Computed values

Q: What does GGA-PBE give for neutral lithium in an interstitial position in beta-tritin tetranitride (28-atom cell, N-rich)?
A: The defect formation energy is -1.1 eV.

Task: estimate the LDA result for tetragonal Hf₃Si₂ (100) (P4/mbm, no. 127) (3.5 Å film) (remark: doubtful: it includes the strain energy of another functional's geometry).
Answer: surface energy 2.7 J/m2